Fe3Ni2 (C2/m)
functional: r²SCAN
density of electronic states g(E) within roughly 0.2 eV on either side of the Fermi level: 0.817 states/eV per atom
spin polarisation in the vicinity of the Fermi level: -68.58 %
maximum local spin moment: 2.790 Bohr magnetons
experiment: Fe0.6Ni0.4 (alloy, Fm-3m): ordered moment = 2.44 μB (polycrystal, for Fe, 298 K, disordered, neutron scattering)

NbWS4 (P-6m2)
functional: PBE
density of electronic states g(E) within roughly 0.2 eV on either side of the Fermi level: 0.419 states/eV per atom

Fe3Co2Mn (P-3m1)
functional: r²SCAN
density of electronic states g(E) within roughly 0.2 eV on either side of the Fermi level: 0.582 states/eV per atom
spin polarisation in the vicinity of the Fermi level: -32.58 %
maximum local spin moment: 2.775 Bohr magnetons

TaNbN2 (P-6m2)
functional: PBEsol
density of electronic states g(E) within roughly 0.2 eV on either side of the Fermi level: 0.076 states/eV per atom

TaWRh6 (P4/mmm)
functional: r²SCAN
density of electronic states g(E) within roughly 0.2 eV on either side of the Fermi level: 0.542 states/eV per atom

NiAl2 (I4/mmm), +6.75% shear strain between [001] and [100]
functional: PBE
density of electronic states g(E) within roughly 0.2 eV on either side of the Fermi level: 0.276 states/eV per atom
mean Fermi velocity ⟨vF⟩: 7.722 10⁵ m/s
E_strained − E_unstrained: 20.58 meV per atom
shear stress component: 7.066 GPa

fcc nickel
functional: r²SCAN
density of electronic states g(E) within roughly 0.2 eV on either side of the Fermi level: 1.236 states/eV per atom
mean Fermi velocity ⟨vF⟩: 3.530 10⁵ m/s
spin polarisation in the vicinity of the Fermi level: -77.07 %
isotropic shear modulus μ (Hill approximation): 109.7 GPa
E_VRH: 282.2 GPa
C11: 313.6 GPa
experiment: shear modulus = 73 GPa, Young's modulus = 207 GPa (fcc, average), C11 = 261 GPa

Zr2MnCoSe2 (R3m), -3% biaxial strain in the (0001) plane
functional: LDA
remark: doubtful
density of electronic states g(E) within roughly 0.2 eV on either side of the Fermi level: 0.058 states/eV per atom

CoPd2NiGe4 (Pm), +0.75% uniaxial strain along [001]
functional: AM05
density of electronic states g(E) within roughly 0.2 eV on either side of the Fermi level: 0.311 states/eV per atom

WMo2 (P-3m1), +3% uniaxial strain along [0001]
functional: PBEsol
density of electronic states g(E) within roughly 0.2 eV on either side of the Fermi level: 0.566 states/eV per atom
mean Fermi velocity ⟨vF⟩: 7.446 10⁵ m/s
uniaxial stress σ (positive in tension): 8.583 GPa

Nb3N2 (R-3m), on the lattice of Hf3N2
functional: PBE
density of electronic states g(E) within roughly 0.2 eV on either side of the Fermi level: 0.507 states/eV per atom

Sn5C3 (Cm)
functional: PBEsol
density of electronic states g(E) within roughly 0.2 eV on either side of the Fermi level: 0.233 states/eV per atom

L12 Pt3Al, +1.6% biaxial strain in the (001) plane, other dimensions held
functional: r²SCAN
density of electronic states g(E) within roughly 0.2 eV on either side of the Fermi level: 0.685 states/eV per atom
mean Fermi velocity ⟨vF⟩: 3.879 10⁵ m/s
mean in-plane stress (negative in compression): 7.989 GPa

Li2ScTa (Pmm2), +1.5% uniaxial strain along [100], other dimensions held
functional: LDA
remark: doubtful: the average over energy may be far from the value at the Fermi level itself, and can even change the other way
density of electronic states g(E) within roughly 0.2 eV on either side of the Fermi level: 0.766 states/eV per atom

MoReS4, 2D sheet, +1.6% biaxial strain in its plane
functional: PBE
density of electronic states g(E) within roughly 0.2 eV on either side of the Fermi level: 0.588 states/eV per atom
E_strained − E_unstrained: 3.995 meV per atom
mean normal membrane stress (tension positive): 1.016 N/m

Fe2Co2Pd (I4mm), +2.25% biaxial strain in the (100) plane
functional: LDA
remark: doubtful
density of electronic states g(E) within roughly 0.2 eV on either side of the Fermi level: 0.867 states/eV per atom
spin polarisation in the vicinity of the Fermi level: -37.29 %

titanium monosilicide (Cmmm), +3% biaxial strain in the (100) plane, other dimensions held
functional: PBEsol
density of electronic states g(E) within roughly 0.2 eV on either side of the Fermi level: 0.592 states/eV per atom
E_strained − E_unstrained: 22.91 meV per atom
mean in-plane stress (negative in compression): 8.303 GPa

BeAl (P-6m2), at 8 GPa
functional: PBE
density of electronic states g(E) within roughly 0.2 eV on either side of the Fermi level: 0.387 states/eV per atom
mean Fermi velocity ⟨vF⟩: 11.49 10⁵ m/s

HfNbGe2 (R-3m)
functional: PBE
density of electronic states g(E) within roughly 0.2 eV on either side of the Fermi level: 0.579 states/eV per atom
mean Fermi velocity ⟨vF⟩: 3.916 10⁵ m/s
directionally averaged bare plasma frequency: 3.843 eV
intraband plasma energy for polarisation parallel to the basal plane: 4.010 eV
Drude plasma energy ħω_p along the c axis: 3.486 eV
(ρλ)_avg over directions: 15.18 10⁻¹⁶ Ω m²

Mn2Ni2N (Cmmm)
functional: PBEsol
density of electronic states g(E) within roughly 0.2 eV on either side of the Fermi level: 0.756 states/eV per atom
spin polarisation in the vicinity of the Fermi level: -25.68 %
maximum local spin moment: 2.644 Bohr magnetons

fcc aluminum
functional: PBEsol+D3(BJ)
density of electronic states g(E) within roughly 0.2 eV on either side of the Fermi level: 0.371 states/eV per atom
mean Fermi velocity ⟨vF⟩: 14.83 10⁵ m/s

CuSbF4 (Cmmm), at 6 GPa
functional: PW91
remark: doubtful
density of electronic states g(E) within roughly 0.2 eV on either side of the Fermi level: 0.480 states/eV per atom

Fe3GaP (Pm-3m)
functional: WC
density of electronic states g(E) within roughly 0.2 eV on either side of the Fermi level: 0.663 states/eV per atom
spin polarisation in the vicinity of the Fermi level: -23.98 %
maximum local spin moment: 1.769 Bohr magnetons

Cr2SbTe (P-6m2), +2.4% biaxial strain in the (0001) plane
functional: LDA
density of electronic states g(E) within roughly 0.2 eV on either side of the Fermi level: 0.658 states/eV per atom
mean Fermi velocity ⟨vF⟩: 3.354 10⁵ m/s
spin polarisation in the vicinity of the Fermi level: 37.71 %
maximum local spin moment: 3.190 Bohr magnetons